DFT results

- near-interface V_O–F defect in the o-Hf₀.₅Zr₀.₅O₂(100)/a-Al₂O₃ stack, 0.7 angstroms inside the Al₂O₃ (amorphous) from interface 1: HSE06 (remark: one site in one model; a lower structure may be missing; not checked against measurements) binding energy (positive if bound) relative to interstitial F 4.5 Å into the amorphous Al2O3 (Fermi level at the VBM of orthorhombic Hf0.5Zr0.5O2) 2.65 eV, binding energy (positive if bound) relative to interstitial F 4.5 Å into the amorphous Al2O3 (Fermi level at mid-gap of orthorhombic Hf0.5Zr0.5O2) 2.65 eV